DFT results

Formula  Space group  Method  Result
VCr3Mn4  Pmmm  DFT (r2SCAN)  bulk resistivity times mean free path along the axis where the product is largest 17.6 ×10⁻¹⁶ Ω m²; transport spin polarisation 80 %
MgRh2Sn2  P4/mbm  DFT (r2SCAN)  bulk resistivity times mean free path along the axis where the product is largest 30.9 ×10⁻¹⁶ Ω m²
Pd6Ag5Ga  Immm  DFT (r2SCAN)  bulk resistivity times mean free path along the axis where the product is largest 16.9 ×10⁻¹⁶ Ω m²
Y4GaS2  Cmcm  DFT (r2SCAN)  bulk resistivity times mean free path along the axis where the product is largest 58.6 ×10⁻¹⁶ Ω m²; transport spin polarisation 10 %
Pd13Ge2  P-1  DFT (r2SCAN)  bulk resistivity times mean free path along the axis where the product is largest 17.3 ×10⁻¹⁶ Ω m²
Ca2Pd5Ge2  P4/mmm  DFT (r2SCAN)  bulk resistivity times mean free path along the axis where the product is largest 15.2 ×10⁻¹⁶ Ω m²
La2Pt2Sn  P4/mbm  DFT (r2SCAN)  bulk resistivity times mean free path along the axis where the product is largest 24.5 ×10⁻¹⁶ Ω m²
SrLaSn6  R-3m  DFT (r2SCAN)  bulk resistivity times mean free path along the axis where the product is largest 23.4 ×10⁻¹⁶ Ω m²
YRh2Ge2  I4/mmm  DFT (r2SCAN)  bulk resistivity times mean free path along the axis where the product is largest 20.8 ×10⁻¹⁶ Ω m²
ZrNiCuAl  P63mc  DFT (r2SCAN)  bulk resistivity times mean free path along the axis where the product is largest 36.1 ×10⁻¹⁶ Ω m²; transport spin polarisation 27 %
ScMg2Zn3  P-3m1  DFT (r2SCAN)  bulk resistivity times mean free path along the axis where the product is largest 19.7 ×10⁻¹⁶ Ω m²
Pd2Zn  P-3m1  DFT (r2SCAN)  bulk resistivity times mean free path along the axis where the product is largest 18.6 ×10⁻¹⁶ Ω m²
Ti8Cu3Zn  P4/mmm  DFT (r2SCAN)  bulk resistivity times mean free path along the axis where the product is largest 51.9 ×10⁻¹⁶ Ω m²
Y4Ru3Au  P4/mmm  DFT (r2SCAN)  bulk resistivity times mean free path along the axis where the product is largest 15.5 ×10⁻¹⁶ Ω m²
V8Ga4CN3  P-3m1  DFT (r2SCAN)  bulk resistivity times mean free path along the axis where the product is largest 73.0 ×10⁻¹⁶ Ω m²
Ca2Pd3PtSn4  P-4m2  DFT (r2SCAN)  bulk resistivity times mean free path along the axis where the product is largest 37.5 ×10⁻¹⁶ Ω m²